Computed values

formula & space group & case & method & calculated smallest direct gap [eV] & experiment \\
\hline
15R-ZnS & R3m & +1.6% biaxial strain in the (0001) plane & GGA-PBEsol & 2.046 & unstrained ZnS (zincblende, F-43m): band gap = 3.8 eV (direct) \\
cubic SrCaSc4O8 & F-43m & - & HSE06 & 5.775 & - \\
orthorhombic Hf2ZrTiO8 & Imm2 & - & GGA-PBEsol & 2.609 & - \\
HfGeO4 & I41/a & - & DD-RSH-CAM+SOC & 7.778 & - \\